Simulation summary

hexagonal Zr6MnInBi in P-6 was studied in WC (remark: doubtful: it includes the strain energy of another functional's geometry), where its E_mix (ref. Zr6MnIn2 and Zr6MnBi2, both P-62m) equals 2.966 meV atom⁻¹.